Computed values

B4N2AsP in Pm, #6 by optPBE-vdW (remark: doubtful: the cell and its end members may not have kept one structure) => mixing energy relative to B2NP and B2NAs in the Pmn21 structure 8.730 meV/atom
Ag2ZnSnS2Se2 in Fmm2, #42 by r2SCAN+rVV10 (remark: doubtful: it includes the strain energy of another functional's geometry) => ΔHf -0.45 eV/atom
Rb2KNaPt2C4 in Cm, #8 by mBEEF (remark: doubtful: the cell isn't fully relaxed) => reciprocal of the direction-averaged inverse hole effective mass 0.477 mₑ
InVO2 in R-3m by HSE => lowest optical-branch frequency at the BZ center (negative for an imaginary mode) 68.79 cm^-1
LuSc3Ti2Co6 in Cm, #8 by r²SCAN (remark: doubtful) => density of states within about 0.4 eV of the Fermi energy 0.400 states/eV per atom, spin polarization near the Fermi level 38.95 %, largest on-site spin moment 1.241 μ_B, mixing energy relative to Sc2TiCo3 and Lu2TiCo3 in the Cmmm structure 5.590 meV/atom
Ga3PAs2 in P63mc by HSEsol => computed minimum direct energy gap 1.520 eV
Ga4Al3As3Sb4 in R3m, #160 by GGA-PBEsol => lowest optical-branch frequency at the BZ center (negative for an imaginary mode) 28.81 cm^-1
TaNbMoP3 in R3, #146 by PET-MAD-S 1.6 (machine-learned potential) => C44 155.9 GPa, νH 0.230, longitudinal acoustic velocity (polycrystalline average) 6.257 km/s, transverse elastic wave velocity in the polycrystal 3.706 km/s, elastic-constant Debye temperature TD 491.9 K
Zr2Ga in I4/mcm, #140 by r²SCAN => density of states within about 0.2 eV of the Fermi energy 0.920 states/eV per atom
GaB2NSb2 in P3m1, #156, lattice fixed to that of GaB2NAs2 by GGA-PBEsol => density of states within about 0.2 eV of the Fermi energy 0.122 states/eV per atom
HfTiSe2Te2 in P3m1, #156, lattice fixed to that of HfZrSe2Te2 by rVV10 => density of states within about 0.2 eV of the Fermi energy 0.365 states/eV per atom
In3GaS3Se3 in R3, #146 by r²SCAN => C44 16.14 GPa, νH 0.367, longitudinal acoustic velocity (polycrystalline average) 4.388 km/s, transverse elastic wave velocity in the polycrystal 2.011 km/s, elastic-constant Debye temperature TD 237.4 K